Computed values

Q: What does PBEsol+D3(BJ) give for magnesium monosulfide (P3m1) ((0001) in-plane biaxial strain of +2%, no out-of-plane cell relaxation)?
A: The E(ε) − E(0) is 7.463 meV per atom and the average of the two in-plane principal stresses (tension taken as positive) is 2.539 GPa.